First-principles data

Calculations on the point defect Re(Ti) in rock-salt titanium carbide (1-in-16 replacement) with DFT-PBEsol (remark: doubtful) yield a ΔE_sub of 1.9 eV.
With DFT (r2SCAN), we obtain for the point defect Cu(Ni) in LiNbO3-type nickel titanate (1-in-8 replacement) (remark: not the ground state; doubtful) a ΔE_sub of 1.5 eV.
With DFT (r2SCAN), we obtain for the point defect Ge(Si) in MgNi2Si2 in I4/mmm, no. 139 (1-in-10 replacement) a ΔE_sub of 0.4 eV.
With hybrid DFT (HSE06), we obtain for the point defect Sb(Sn) in K2TaSnO6 in Fm-3m, no. 225 (1-in-4 replacement) a ΔE_sub of -1.9 eV.
With DFT (r2SCAN), we obtain for In substituting for Zn in Cd2ZnWO6 in P21/c (1 in 4) a ΔE_sub of 0.7 eV.
With hybrid DFT (HSE06), we obtain for the point defect Sr(Pa) in protactinium diphosphide in P4/nmm, no. 129 (1-in-8 replacement) (remark: doubtful: it includes the strain energy of another functional's geometry) a ΔE_sub of 1.5 eV.
Calculations on the point defect Y(La) in LaCo2BP in I4mm, no. 107 (1-in-5 replacement) with r²SCAN+SOC yield a ΔE_sub of 0.1 eV.
Calculations on the point defect C(N) in Sr4CaB3N6 in Im-3m, no. 229 (1-in-12 replacement) with DFT-PBEsol yield a ΔE_sub of 1.7 eV.